At the r²SCAN, with independent particles level, SrGe3Si4 [P-3m1] shows a film's extinction coefficient k at 365 nm of 2.42 and a film's refractive index n at 365 nm of 4.29.

At the r²SCAN level, TiSnF6 [P1] (remark: without LO-TO splitting) shows a highest zone-center phonon of 693 cm⁻¹.

According to HSE06, MgIn₂SnO₆ [R3] has a calculated band gap of 3.49 eV.

At the Meep, on r²SCAN+rVV10 level, ordered IrGa₀.₅Al₀.₅ [Fm3̄m] shows a contrast of the mask's dense lines of 99.9 % and a mask's difference in best focus between two pitches of 11.9 nm.

At the a model fitted to full electron-phonon transport (PBEsol, on bands fitted to HSE06's) level, rutile GeO₂ (carriers: electrons) shows a best power factor with electrons, as a mean over directions, by a model fitted to full matrix elements of 6.0 μW/(cm K²).

At the HSE06 level, rhombohedral Lu6MoO12 [R-3] (temperature: 300) shows a lattice thermal conductivity along c at 300 K by the Boltzmann equation in HSE06 of 3.12 W/(m K).

According to r²SCAN+rVV10, Ge2Se3 [R-3m] has a density of 5.73 g/cm³, an energy above competing phases of 72 meV/atom, a cohesive energy of 3.44 eV/atom and a states at Fermi level of 0.44 per eV per atom.

According to HSE06, Zn8Bi3Sb13 [P1] has a calculated least direct gap of 1.26 eV.